At the DFT (PBEsol) level, an SnS-type monolayer of SnGeSeTe (Ge and Te above, Sn and Se below) (uniform polarization reversal at fixed lattice) (remark: not checked against measurements) shows an energy barrier for polarization reversal of 1.71 meV per 4-atom cell.
According to DFT (PBEsol), 2D SiS (monolayer, SnS prototype) (coherent reversal path at constant lattice) (remark: not checked against measurements; the gap closes away from the polar form, so it's sensitive to the k-mesh) has an energy barrier for polarization reversal of 636.33 meV per 4-atom cell.